formula & method & result \\
\hline
orthorhombic CaTiO$_3$ (100)/orthorhombic CsS (101) interface & r2SCAN+rVV10 & work of separation 0.681 J/m²; shortest distance across 2.91 Å; interface dipole 3.14 eV \\
fcc Cu (111)/fcc Pt (111) interface, lattice match 2 & r2SCAN+rVV10 & work of separation 4.01 J/m²; shortest distance across 2.44 Å; contact potential -0.817 eV \\